1. monoclinic ZrO2 (P21/c), Sr on Zr's site next to a vacancy of O, charge +1, spin 1/2, on the O site with 3 Zr at a mean 2.09 Å, about C1 symmetry, nucleus: Zr with 7 O at 2.02 to 2.38 Å, 2.34 Å from the atom with the most spin: DD-PBE0 on HSE06 geometries (remark: this charge is never the stable one; the isotropic part is numerically unsure by about 3 MHz; the isotropic part lacks core polarization) ⁹¹Zr Fermi contact term A_iso 11.4 MHz
2. ordered Hf₀.₅Zr₀.₅O₂ (Pc), Ta_{Hf}, polar orthorhombic phase, Hf and Zr in alternate (001) planes, charge -1, spin 1, about C1 symmetry, nucleus: Zr with 7 O at 2.05 to 2.33 Å, 3.36 Å from the atom with the most spin: HSE06 (remark: hardly checked against measurements for such a metal; the isotropic part is numerically unsure by about 3 MHz; the isotropic part lacks core polarization) ⁹¹Zr Fermi contact term A_iso 3.11 MHz